crystal & space group & case & functional & remark & static relative permittivity \\
\hline
NaCa$_2$PO & #123 & - & SOGGA & doubtful & 27 \\
NaAgF4 & I4/mcm & - & r²SCAN+D3(BJ) & - & 5 \\
FrAgS & Cmcm & - & r2SCAN meta-GGA & - & 8 \\
Cs$_2$LiScCl$_6$ & #225 & under 1 GPa & DFT (PBEsol) & - & 10 \\
CaTlO$_6$Br & #149 & same cell size and shape as CaTlO$_6$I & DFT (PBEsol) & doubtful & 18 \\
AgCNS & #160 & - & DFT (PBEsol) & - & 6 \\
CsCaLaCl$_6$ & #149 & - & DFT (PBEsol) & - & 6 \\
Cs2CaMg2S4 & C2/m & - & DFT (PBEsol) & - & 9 \\
Mg3Nb2O8 & R-3m & - & DFT (PBEsol) & - & 9 \\
ZnIn$_2$SiN$_4$ & #121 & - & r²SCAN+D3(BJ) & - & 11 \\
BaTe$_3$ & #113 & - & r2SCAN meta-GGA & doubtful & 21 \\
BeZn3S4 & P-43m & +1.6% uniaxial strain along [001] & DFT (PBEsol) & - & 9 \\